First-principles data

crystal  symmetry  theory  lowest optical phonon at the zone centre (negative if imaginary) [cm⁻¹]
CaY₄  I4/m, tetragonal  PET-OMAD-S (machine-learned potential)  85.37